NbW2S4Se2 (space group Cm), sheet, 1 layer by DFT (LDA) (remark: doubtful) -> work function 6.05 eV
orthorhombic Fe3Mn2 (space group Fmmm), (001) surface, 9.9 Å film by DFT (r2SCAN) -> work function 5.02 eV